{"formula": "SrAu2SnSe4", "sg": "I222", "case": "(010) surface, 15.8 Å film", "xc": "SOGGA", "ionization energy [eV]": 5.33}
{"formula": "InCuNiHf", "sg": "P-3m1", "case": "Hf-site Sc (Sc_Hf), 1 out of 8", "xc": "PET-MAD-S 1.6 (machine-learned potential)", "substitution energy [eV]": -0.26}
{"formula": "AlGa5In2P8", "sg": "P3m1", "case": "neutral P vacancy (V_P) (site 6 of 8), supercell size: 48 atoms", "xc": "PBE0", "remark": "doubtful", "calculated gap between filled and empty levels [eV]": 0.000, "net spin moment of the cell [μB]": 1}
{"formula": "In5Se", "sg": "Cm", "xc": "MACE-MPA-0 (machine-learned potential)", "remark": "without LO-TO splitting", "highest zone-center phonon frequency [cm-1]": 117}